Calculated properties

## hydroxylated monoclinic ZrO2(-111), with 4.5 bridging OH per nm², (1,3-cyclohexadiene)(p-cymene)ruthenium adsorbed, 1.33 nm² cell
transition-state theory on HSE06-D3(BJ)//r2SCAN+rVV10 results
remark: not checked against measurements
Arrhenius activation energy of molecular desorption (250 °C): 1.36 eV
log10 of the rate constant of molecular desorption in s⁻¹ (150 °C): 2.6
log10 of the rate constant of molecular desorption in s⁻¹ (250 °C): 5.7
log10 of the rate constant of molecular desorption in s⁻¹ (350 °C): 7.8
log10 of the rate constant of molecular desorption in s⁻¹ (450 °C): 9.2